[r2SCAN+rVV10] H-covered Al(111) at a coverage of 3.6 H atoms/nm², starting from the clean surface, surface unit cell of 0.83 nm² (remark: from a provisional projection): mean ICOHP of the intact back bonds to Al before the modification (surface Al bonded to 1 H of the added atoms) = -1.97 eV, mean ICOHP of the intact back bonds to Al after the modification (surface Al bonded to 1 H of the added atoms) = -1.80 eV